DFT results

Within PBEsol, Zn2Hg3Te5 (R3m) is found to have a lowest ω_opt(Γ) (< 0 if imaginary) of 17.91 1/cm and a κ_L (⊥ c, 300 K) of 1.724 W m-1 K-1.